Calculated properties

CaB2S4 (space group Cccm) by PBEsol -> average electron effective mass 0.59 m_0
ZnNi5V4O16 (space group C2/m) by PBEsol (remark: doubtful) -> average electron effective mass 4.11 m_0
HgCN2 (space group I-42d) by r2SCAN -> average electron effective mass 0.62 m_0
MgSnF6 (space group C2/m) by WC -> average electron effective mass 0.66 m_0
Au2N2C2SO (space group Pm) by LDA (remark: doubtful: it relaxed to a cell whose proportions differ from the given one's by over 8%) -> average electron effective mass 1.20 m_0
ScTlGeCl6 (space group P312) by PBEsol (remark: doubtful) -> average electron effective mass 3.21 m_0
MgHfF6 (space group R-3) by LDA -> average electron effective mass 0.61 m_0
Bi3Sb3WO12 (space group R3) by AM05 -> average electron effective mass 0.88 m_0
BeHg2Zn2Se5 (space group I-4m2) by PBEsol -> average electron effective mass 0.05 m_0
Cu2GaAlSeS3 (space group P1) by LDA -> average electron effective mass 0.15 m_0
Rb3KH4 (space group Cmmm) by HSEsol (remark: doubtful) -> average electron effective mass 0.48 m_0
Ca2CdZnSe4 (space group R3m) by MS-PBEl -> average electron effective mass 0.17 m_0
CdSiTeO6 (space group P312) by r2SCAN -> average electron effective mass 0.33 m_0
Fr2Li2Hg2Te3Se (space group C2) by r2SCAN+D3(BJ) -> average electron effective mass 0.14 m_0
Rb2SrOsO6 (space group Fm-3m) by LDA -> average electron effective mass 0.75 m_0
Ruddlesden-Popper Rb3Cd2Cl7 by PBEsol -> average electron effective mass 0.42 m_0